DFT results

zinc-blende Si₀.₅Ge₀.₅, missing Si atom paired with B replacing Si, an ordered alloy, charge -1, spin 1, about Cs symmetry, nucleus: Ge with 3 Si at 2.42 to 2.43 Å, 3.54 Å from the atom with the most spin, mean of 2 alike by DD-PBE0 on HSE06 geometries (remark: the isotropic part lacks core polarization) -> isotropic hyperfine coupling A_iso of the ⁷³Ge nucleus -89.2 MHz, ⁷³Ge anisotropic hf coupling A_aniso (A∥ = A_iso + 2A_aniso) -6.15 MHz